We ran r²SCAN+rVV10 on the band of the bend of OH bonded to Mo (mixed with the bend of OH bonded to Si; one mode per cell) at the reacting site after the step O-MoCl4* + H2O → O-MoCl3(OH)* + HCl (earlier: MoCl5 binds at O-H and loses Cl as HCl) on SiO$_{2}$(101) (α-cristobalite, 4.9 single silanols/nm²) (1.6 nm² supercell) (remark: the product may have lower forms) and found that its band composition (share of the assigned motion) is 63 %.
We ran r²SCAN+rVV10 on the band of the bend of SiH bonded to three Si (the higher in wavenumber of 2 such; one mode per cell) at the reacting site after the step BH3(g) + H* → BH2* + H2(g) (at a surface Ge atom next to Si) on H/Si(001)-(2×1) (2.4 nm² supercell) (remark: the product may have lower forms) and found that its band composition (share of the assigned motion) is 80 %.